Calculated properties

Task: estimate the MS2 result for a sheet of PoBiBr [P3m1] (2 layers) (remark: doubtful).
Answer: VBM depth below vacuum 4.26 eV

Q: What does vdW-DF2 give for ScZn6Zr2(10-10) [P6/mmm] (6.4 Å film)?
A: The density of states within about 0.2 eV of the Fermi energy is 0.977 states/eV per atom.

Task: estimate the HLE16 result for a (100) film of Rb2NiSb2 (about 7 Å thick (on the ordered crystal's own axes), with P for the outermost Sb).
Answer: VBM depth below vacuum 2.33 eV

Q: What does PBEsol give for RuTaTiW(110) [P4mm] (4.4 Å film)?
A: The γ_surf is 2.92 J/m2.

Task: estimate the r2SCAN result for a neutral Ag interstitial in Au12AgZn3 [P4/mmm] (32-atom cell).
Answer: density of states within about 0.4 eV of the Fermi energy 0.255 states/eV per atom

Task: estimate the optB88-vdW result for ordered Ba0.5Sr0.125Ca0.375 [P4/mmm].
Answer: density of states within about 0.4 eV of the Fermi energy 1.433 states/eV per atom

Task: estimate the rVV10 result for Cl substituting for S (site 1 of 3) in PdNb2S6 [C2/m] (1 in 18).
Answer: substitution energy E_sub -0.33 eV

Task: estimate the HSE06 result for the (001) surface of AgCu3In [P-1] (6.1 Å film).
Answer: work function 3.99 eV

Task: estimate the r2SCAN result for AgBPt2(11-20) [R3m] (4.5 Å film).
Answer: γ_surf 1.38 J/m2

Task: estimate the vdW-DF3-opt2 result for the (111) surface of Pd2P [Fm-3m] (9.8 Å film).
Answer: density of states within about 0.2 eV of the Fermi energy 0.587 states/eV per atom

Task: estimate the PBEsol result for Al at the B position (AlB) in hR24-tungsten triboride [R-3m] (1 in 24).
Answer: substitution energy E_sub 3.82 eV

Q: What does HSE06 give for GaIr2MoRh4 [P4/mmm]?
A: The mean atomic volume is 13.8 Å3/atom.

Task: estimate the PBEsol result for Cu at the Ga position (CuGa) in GaPt4Si [P4/mmm] (1 in 4).
Answer: density of states within about 0.4 eV of the Fermi energy 0.285 states/eV per atom

Q: What does MACE-MPA-0 (machine-learned potential) give for a neutral missing Fe atom (VFe) (site 1 of 3) in Fe4MnNi4Pt3 [Pmmm] (48-atom cell, from the pure elements)?
A: The formation energy is 1.42 eV.

Task: estimate the vdW-DF2 result for Au5SnY6(010) [Cmmm] (22.8 Å film) (remark: doubtful: it includes the strain energy of another functional's geometry).
Answer: γ_surf 0.82 J/m2

Q: What does PET-OMat-S (machine-learned potential) give for AuCo3Cu4Ru [Imm2]?
A: The enthalpy of formation is 0.21 eV per atom.